Q: What does r2SCAN+rVV10 give for C11H18N2Sn (space group P-1, no. 2)?
A: The stiffness coefficient c24 is 0.2 GPa, the stiffness coefficient c25 is -0.8 GPa, the stiffness coefficient c26 is -3.5 GPa, the stiffness coefficient c34 is 1.0 GPa, the stiffness coefficient c35 is 1.0 GPa and the stiffness coefficient c36 is 2.7 GPa.